Calculated properties

Within rSCAN, Ti3ScN4 (Pm-3m, cubic) (remark: doubtful: it includes the strain energy of another functional's geometry) is found to have an enthalpy of mixing ΔH_mix from the Fm-3m end members ScN and TiN of 29.43 meV atom⁻¹.